Simulation summary

Q: What does HISS give for Li_Zn in cubic ZnInSn in F4̄3m (1 in 8)?
A: The electronic density of states near the Fermi level (within about 0.4 eV) is 0.337 states/eV per atom.

Q: What does r2SCAN+D3(BJ) give for Fe2SSe in P4mm?
A: The electronic density of states near the Fermi level (within about 0.4 eV) is 0.628 states/eV per atom.

Q: What does DFT (r2SCAN) give for Pd_Cu (next to 8 Cu and 4 Pt) in tetragonal Pt₂AuCu₅ in I4/mmm (1 in 20)?
A: The electronic density of states near the Fermi level (within about 0.4 eV) is 0.423 states/eV per atom.

Q: What does optPBE-vdW give for δ-WN in P-6m2?
A: The electronic density of states near the Fermi level (within about 0.4 eV) is 0.523 states/eV per atom.